Calculated properties

According to r²SCAN, a Ga vacancy near the interface of Si₃N₄ on polar Al₀.₂₅Ga₀.₇₅N (0.7 Å from interface 1 toward the Al₀.₂₅Ga₀.₇₅N bulk, metal-polar (0001) Al₀.₂₅Ga₀.₇₅N/Si₃N₄ boundary, bonds to 4 N) (remark: one site in one model; a metastable level in HSE06; the same calculation in HSE06 missed its lab check) has an energy of the 0/-1 transition level relative to the valence-band edge of Al₀.₂₅Ga₀.₇₅N of 1.20 eV.
According to r²SCAN, Ga replacing Si near the interface of SiO₂ on the polar Al₀.₂₅Ga₀.₇₅N surfaces (interface 2 between Al₀.₂₅Ga₀.₇₅N (N face, (0001̄)) and amorphous SiO₂, 5.8 Å into the SiO₂, 4 O nearest neighbours) (remark: one site in one model; includes a wider rearrangement of the stack; involves a charge at which the stack's own anions bond to each other; not converged with the cell's size; the same calculation in HSE06 missed its lab check) has an energy of the +2/+1 transition level relative to the valence-band edge of Al₀.₂₅Ga₀.₇₅N of 0.07 eV.